Calculated properties

When a Zn atom (bonded to 5 O; 3.35 Å from the defect) at an O vacancy holding one H (charge -1; as H on metal; the missing O was bonded to 2 In and 1 Ga; nearest metals Ga at 1.7 Å, In at 1.8 Å, In at 2.2 Å, Ga at 3.3 Å and Zn at 3.5 Å) in InGaZnO₄ quenched into the amorphous state at 3 K ps⁻¹ is calculated with LAK on r2SCAN geometries (remark: such values missed their lab check; a learned potential made the glass; it may ionize in a larger cell; metals trap two of the electrons, and in HSE06 such forms are almost never as stable as charge +1), the ⁶⁷Zn NQCC (C_Q) is -19.1 MHz.